DFT results

Q: What does r2SCAN give for Ru3Ir2Co7 in P3m1?
A: The density is 12.34 g/cm³, the mean distance to the nearest neighbour is 2.524 Å, the lattice constant a is 2.633 Å, the lattice constant c is 24.66 Å and the mean distance from the Ir site to its 12 nearest neighbours is 2.620 Å.

Task: estimate the r2SCAN result for La2Rh3Cd in R-3m.
Answer: density 9.585 g/cm³, mean distance to the nearest neighbour 2.785 Å, lattice constant a 5.788 Å, lattice constant c 12.52 Å and mean distance from the Cd site to its 6 nearest neighbours 2.673 Å

Task: estimate the PBEsol result for Cu2AuIn4 in C2/m.
Answer: density 9.202 g/cm³, mean distance to the nearest neighbour 2.652 Å, lattice constant a 7.408 Å, lattice constant b 4.295 Å, lattice constant c 9.225 Å and β of the conventional cell 105.6 °

Q: What does rVV10 give for C8H8As2Se2 in C2/c (at 3 GPa)?
A: The density is 2.865 g/cm³, the mean distance to the nearest neighbour is 1.277 Å and the mean distance from the As site to its first shell of neighbours is 1.843 Å.

Task: estimate the r2SCAN result for Sc2TaMn2 in Cmmm.
Answer: density 6.767 g/cm³, mean distance to the nearest neighbour 2.718 Å, lattice constant a 3.138 Å, lattice constant b 19.35 Å, lattice constant c 3.078 Å and mean distance from the Mn site to its 13 nearest neighbours 2.866 Å

Q: What does r2SCAN give for AuHg2InS4 in Pmn21?
A: The density is 6.878 g/cm³, the mean distance to the nearest neighbour is 2.432 Å, the lattice constant a is 8.424 Å, the lattice constant b is 7.145 Å, the lattice constant c is 6.748 Å and the mean distance from the Au site to its 4 nearest neighbours is 2.688 Å.

Task: estimate the r2SCAN result for Sc3RhGaAl2SnGe in Imm2.
Answer: density 5.567 g/cm³, mean distance to the nearest neighbour 2.660 Å, lattice constant a 8.238 Å, lattice constant b 11.71 Å and lattice constant c 6.836 Å

Q: What does r2SCAN give for Ca2IrO4 in P4/mmm (remark: doubtful: a missing or small moment may come from starting with too little spin, or none)?
A: The density is 5.888 g/cm³, the mean distance to the nearest neighbour is 2.085 Å, the lattice constant a is 5.623 Å, the lattice constant c is 3.000 Å and the mean distance from the Ca site to its 8 nearest neighbours is 2.491 Å.

Task: estimate the r2SCAN result for Ti4RuAlC2 in P-6m2.
Answer: density 5.392 g/cm³, mean distance to the nearest neighbour 2.272 Å, lattice constant a 3.021 Å, lattice constant c 13.38 Å and mean distance from the Ti site to its 3 nearest neighbours 2.116 Å

Task: estimate the PBEsol result for Ag2Cu4Pt3Sn3 in P3m1.
Answer: density 12.32 g/cm³, mean distance to the nearest neighbour 2.615 Å, lattice constant a 4.485 Å, lattice constant c 10.92 Å and mean distance from the Pt site to its 14 nearest neighbours 2.978 Å

Q: What does PBEsol give for silver thioaluminate in R3m?
A: The density is 4.594 g/cm³, the mean distance to the nearest neighbour is 2.395 Å, the lattice constant a is 3.501 Å, the lattice constant c is 20.33 Å and the shortest distance from Ag to another atom is 2.377 Å.
When AgAlS2 (chalcopyrite, I-42d) is measured, the density is 3.94 g/cm³.

Q: What does r2SCAN give for HfZr5N6 in P-62m?
A: The density is 7.565 g/cm³, the mean distance to the nearest neighbour is 2.201 Å, the lattice constant a is 5.467 Å, the lattice constant c is 6.095 Å and the mean distance from the N site to its 5 nearest neighbours is 2.246 Å.

Q: What does PBEsol give for Fe8P2Sb5As in Cm (remark: doubtful)?
A: The density is 8.459 g/cm³, the mean distance to the nearest neighbour is 2.293 Å, the lattice constant a is 11.20 Å, the lattice constant b is 6.633 Å, the lattice constant c is 8.403 Å and the β of the conventional cell is 131.4 °.

Task: estimate the PBEsol result for NaKSe in Cmme.
Answer: density 2.286 g/cm³, mean distance to the nearest neighbour 2.995 Å, lattice constant a 7.063 Å, lattice constant b 7.734 Å, lattice constant c 7.503 Å and mean distance from the K site to its 2 nearest neighbours 3.034 Å

Q: What does r2SCAN+D3(BJ) give for Ge2Sn3S2Se8 in P3m1?
A: The density is 5.481 g/cm³, the mean distance to the nearest neighbour is 2.620 Å, the lattice constant a is 3.705 Å and the mean distance from the Ge site to its 6 nearest neighbours is 2.568 Å.

Task: estimate the HSE06 result for LuScH4F2 in I4/mmm.
Answer: density 3.253 g/cm³, mean distance to the nearest neighbour 1.979 Å, lattice constant a 5.674 Å, lattice constant c 8.308 Å and mean distance from the Sc site to its 6 nearest neighbours 1.970 Å

Task: estimate the r2SCAN result for TiMnPtTl in F-43m (remark: doubtful).
Answer: density 12.24 g/cm³, mean distance to the nearest neighbour 2.808 Å, lattice constant a 6.484 Å and mean distance from the Tl site to its 8 nearest neighbours 2.808 Å

Task: estimate the PBEsol result for Hg2GeSiAs4 in Fmm2.
Answer: density 6.695 g/cm³ and mean distance to the nearest neighbour 2.469 Å

Q: What does r2SCAN give for BaCaCd4As4 in Cmmm?
A: The density is 6.036 g/cm³, the mean distance to the nearest neighbour is 2.920 Å, the lattice constant a is 6.067 Å, the lattice constant b is 13.91 Å, the lattice constant c is 6.041 Å and the mean distance from the Cd site to its 8 nearest neighbours is 2.908 Å.

Task: estimate the r2SCAN result for TiNbNi2Cu2 in P-3m1.
Answer: density 8.269 g/cm³, mean distance to the nearest neighbour 2.466 Å, lattice constant a 4.165 Å, lattice constant c 5.149 Å and mean distance from the Cu site to its 11 nearest neighbours 2.614 Å

Q: What does r2SCAN give for Mn3Ga5 in Pmmm?
A: The density is 7.251 g/cm³, the mean distance to the nearest neighbour is 2.685 Å, the lattice constant a is 3.845 Å, the lattice constant b is 3.886 Å, the lattice constant c is 7.868 Å and the mean distance from the Mn site to its 12 nearest neighbours is 2.749 Å.

Q: What does HSE06 give for InGaB2P4 in C2 (C2 order)?
A: The density is 4.118 g/cm³, the mean distance to the nearest neighbour is 2.130 Å, the lattice constant a is 9.973 Å, the lattice constant b is 10.69 Å, the lattice constant c is 7.897 Å and the β of the conventional cell is 108.4 °.

Task: estimate the r2SCAN+rVV10 result for HfSnPt2S8 in C2/m.
Answer: density 6.254 g/cm³, mean distance to the nearest neighbour 2.467 Å, lattice constant a 23.19 Å, lattice constant b 3.587 Å, lattice constant c 6.237 Å and β of the conventional cell 105.0 °

Task: estimate the PBEsol result for Na2InH5 in P4/mmm.
Answer: density 2.386 g/cm³, mean distance to the nearest neighbour 2.110 Å, lattice constant a 5.569 Å, lattice constant c 3.721 Å and mean distance from the Na site to its 10 nearest neighbours 2.724 Å

Q: What does r2SCAN give for antiperovskite Cu4N?
A: The density is 7.948 g/cm³, the mean distance to the nearest neighbour is 2.072 Å, the lattice constant a is 3.827 Å and the mean distance from the Cu site to its first shell of neighbours is 2.442 Å.

Task: estimate the r2SCAN result for strontium yttrium ruthenate in P4/mmm.
Answer: density 5.383 g/cm³, mean distance to the nearest neighbour 2.183 Å, lattice constant a 4.159 Å, lattice constant c 8.226 Å and mean distance from the Y site to its 6 nearest neighbours 2.132 Å

Task: estimate the r2SCAN result for Hf5In2Sn in I4/mmm.
Answer: density 12.02 g/cm³, mean distance to the nearest neighbour 3.093 Å, lattice constant a 4.374 Å, lattice constant c 17.92 Å and mean distance from the Hf site to its 12 nearest neighbours 3.116 Å

Q: What does r2SCAN give for Ga2SiSe in Aem2?
A: The density is 4.412 g/cm³, the mean distance to the nearest neighbour is 2.407 Å, the lattice constant a is 8.079 Å, the lattice constant b is 8.087 Å and the lattice constant c is 11.36 Å.

Q: What does r2SCAN give for BaLaFeTaO6 in Cm?
A: The density is 7.624 g/cm³, the β of the conventional cell is 125.6 ° and the mean distance from the Ta site to its 6 nearest neighbours is 1.998 Å.

Task: estimate the r2SCAN result for Cs4CdSc2Cl12 in R-3m.
Answer: density 3.389 g/cm³, mean distance to the nearest neighbour 2.741 Å, lattice constant a 7.350 Å, lattice constant c 36.42 Å and mean distance from the Sc site to its 6 nearest neighbours 2.514 Å

Q: What does r2SCAN+D3(BJ) give for W3S2Se4 in P3m1?
A: The density is 8.502 g/cm³, the mean distance to the nearest neighbour is 2.489 Å, the lattice constant a is 3.253 Å, the lattice constant c is 19.85 Å and the mean distance from the W site to its 6 nearest neighbours is 2.489 Å.

Q: What does r2SCAN give for Zr6Mo in R-3?
A: The density is 6.951 g/cm³, the mean distance to the nearest neighbour is 2.819 Å, the lattice constant a is 13.01 Å, the lattice constant c is 3.147 Å and the mean distance from the Mo site to its 8 nearest neighbours is 2.901 Å.